According to PBEsol+D3, ordered Ge0.25Si0.75O2 [Pmmm] has a calculated largest energy gap near the Fermi level of 3.537 eV and a calculated E_gap (HOMO-LUMO) of 3.537 eV.
According to HSE06@PBE, ordered Sn0.75Ge0.25O2 [R-3] has a calculated largest energy gap near the Fermi level of 2.543 eV and a calculated E_gap (HOMO-LUMO) of 2.543 eV.
According to HSE06 hybrid DFT, ordered Sn0.25Si0.75 [P3m1] has a calculated largest energy gap near the Fermi level of 0.705 eV and a calculated E_gap (HOMO-LUMO) of 0.705 eV.
According to HSE06@PBE, neutral Sb_{Al} in AlIn3SbAs3 [R3m] (periodic cell with 32 atoms) has a calculated largest energy gap near the Fermi level of 0.572 eV and a calculated E_gap (HOMO-LUMO) of 0.572 eV.